Ti$_{2}$AsTe$_{2}$ (R$\bar{3}$m, #166)
functional: the bands' velocities (r²SCAN, with PBEsol's spin-orbit correction)
plasma energy in r2SCAN, with any correction for spin-orbit coupling: 2.96 eV

PbTh$_{2}$C (P6$_{3}$/mmc, #194), spin-orbit: if heavy
functional: the bands' velocities (r²SCAN, with PBEsol's spin-orbit correction)
plasma energy in r2SCAN, with any correction for spin-orbit coupling: 3.65 eV

Zn$_{2}$PtSc$_{3}$ (P$\bar{3}$m1, #164)
functional: the bands' velocities (r²SCAN, with PBEsol's spin-orbit correction)
plasma energy in r2SCAN, with any correction for spin-orbit coupling: 3.85 eV

WNb$_{5}$ (Cmmm, #65)
functional: the bands' velocities (r²SCAN, with PBEsol's spin-orbit correction)
plasma energy in r2SCAN, with any correction for spin-orbit coupling: 7.41 eV

LaPtGa3 (I4mm)
functional: the bands' velocities (r²SCAN, with PBEsol's spin-orbit correction)
plasma energy in r2SCAN, with any correction for spin-orbit coupling: 4.53 eV

Al$_{2}$AuTh (Cmcm, #63)
functional: the bands' velocities (r²SCAN, with PBEsol's spin-orbit correction)
plasma energy in r2SCAN, with any correction for spin-orbit coupling: 3.83 eV

Mo$_{3}$Ta$_{4}$ (C2/m, #12)
functional: the bands' velocities (r²SCAN, with PBEsol's spin-orbit correction)
plasma energy in r2SCAN, with any correction for spin-orbit coupling: 6.00 eV

TlTi$_{3}$N (Cmcm, #63)
functional: the bands' velocities (r²SCAN, with PBEsol's spin-orbit correction)
plasma energy in r2SCAN, with any correction for spin-orbit coupling: 3.06 eV

InNbHfC (P6$_{3}$mc, #186), spin-orbit: if heavy
functional: the bands' velocities (r²SCAN, with PBEsol's spin-orbit correction)
plasma energy in r2SCAN, with any correction for spin-orbit coupling: 2.90 eV

Hf$_{3}$CN$_{2}$ (Immm, #71)
functional: the bands' velocities (r²SCAN, with PBEsol's spin-orbit correction)
plasma energy in r2SCAN, with any correction for spin-orbit coupling: 7.15 eV

AlTaTi$_{2}$C$_{2}$ (P6$_{3}$/mmc, #194)
functional: the bands' velocities (r²SCAN, with PBEsol's spin-orbit correction)
plasma energy in r2SCAN, with any correction for spin-orbit coupling: 2.84 eV

Ta$_{2}$TiC$_{2}$ (C2/c, #15)
functional: the bands' velocities (r²SCAN, with PBEsol's spin-orbit correction)
plasma energy in r2SCAN, with any correction for spin-orbit coupling: 3.33 eV

CuSb$_{3}$ (R$\bar{3}$m, #166)
functional: the bands' velocities (r²SCAN, with PBEsol's spin-orbit correction)
plasma energy in r2SCAN, with any correction for spin-orbit coupling: 8.06 eV

In$_{2}$Pd$_{8}$Po (P4/mmm, #123)
functional: the bands' velocities (r²SCAN, with PBEsol's spin-orbit correction)
plasma energy in r2SCAN, with any correction for spin-orbit coupling: 2.70 eV

AgSbTe (C2/m, #12)
functional: the bands' velocities (r²SCAN, with PBEsol's spin-orbit correction)
plasma energy in r2SCAN, with any correction for spin-orbit coupling: 1.81 eV

PtIrTe3 (R-3m)
functional: the bands' velocities (r²SCAN, with PBEsol's spin-orbit correction)
plasma energy in r2SCAN, with any correction for spin-orbit coupling: 3.88 eV

Hf$_{3}$LiTe$_{6}$ (P$\bar{3}$m1, #164)
functional: the bands' velocities (r²SCAN, with PBEsol's spin-orbit correction)
plasma energy in r2SCAN, with any correction for spin-orbit coupling: 2.50 eV

Al$_{3}$Hf$_{4}$ (P6/mmm, #191)
functional: the bands' velocities (r²SCAN, with PBEsol's spin-orbit correction)
plasma energy in r2SCAN, with any correction for spin-orbit coupling: 3.39 eV

Y2IrGe (Amm2), spin-orbit: if heavy
functional: the bands' velocities (r²SCAN, with PBEsol's spin-orbit correction)
plasma energy in r2SCAN, with any correction for spin-orbit coupling: 2.98 eV

Pt$_{2}$PdSr$_{2}$ (Immm, #71)
functional: the bands' velocities (r²SCAN, with PBEsol's spin-orbit correction)
plasma energy in r2SCAN, with any correction for spin-orbit coupling: 3.04 eV

Ti3W2MoB4 (Amm2), spin-orbit: if heavy
functional: the bands' velocities (r²SCAN, with PBEsol's spin-orbit correction)
plasma energy in r2SCAN, with any correction for spin-orbit coupling: 3.90 eV

HfSc$_{2}$Se$_{4}$ (Cmmm, #65)
functional: the bands' velocities (r²SCAN, with PBEsol's spin-orbit correction)
plasma energy in r2SCAN, with any correction for spin-orbit coupling: 3.94 eV

Ir$_{2}$Ca$_{2}$Si (C2/c, #15)
functional: the bands' velocities (r²SCAN, with PBEsol's spin-orbit correction)
plasma energy in r2SCAN, with any correction for spin-orbit coupling: 2.21 eV

Sn$_{2}$Ni$_{2}$TiSc (R3m, #160)
functional: the bands' velocities (r²SCAN, with PBEsol's spin-orbit correction)
plasma energy in r2SCAN, with any correction for spin-orbit coupling: 2.55 eV

Al$_{3}$Hf$_{2}$ (Fdd2, #43)
functional: the bands' velocities (r²SCAN, with PBEsol's spin-orbit correction)
plasma energy in r2SCAN, with any correction for spin-orbit coupling: 3.38 eV

Ta$_{6}$O (C2/m, #12)
functional: the bands' velocities (r²SCAN, with PBEsol's spin-orbit correction)
plasma energy in r2SCAN, with any correction for spin-orbit coupling: 3.94 eV

PtS (R-3m), spin-orbit: if heavy
functional: the bands' velocities (r²SCAN, with PBEsol's spin-orbit correction)
plasma energy in r2SCAN, with any correction for spin-orbit coupling: 4.79 eV

Zr5InPb3 (P63/mcm)
functional: the bands' velocities (r²SCAN, with PBEsol's spin-orbit correction)
plasma energy in r2SCAN, with any correction for spin-orbit coupling: 2.43 eV

Ga$_{6}$HfY (P4/mmm, #123)
functional: the bands' velocities (r²SCAN, with PBEsol's spin-orbit correction)
plasma energy in r2SCAN, with any correction for spin-orbit coupling: 5.69 eV

SnIn$_{2}$ZnSr (I4mm, #107)
functional: the bands' velocities (r²SCAN, with PBEsol's spin-orbit correction)
plasma energy in r2SCAN, with any correction for spin-orbit coupling: 3.71 eV

Au$_{7}$K$_{3}$ (Cmmm, #65)
functional: the bands' velocities (r²SCAN, with PBEsol's spin-orbit correction)
plasma energy in r2SCAN, with any correction for spin-orbit coupling: 3.33 eV

Ti2TaSi2 (P4/mbm)
functional: the bands' velocities (r²SCAN, with PBEsol's spin-orbit correction)
plasma energy in r2SCAN, with any correction for spin-orbit coupling: 3.46 eV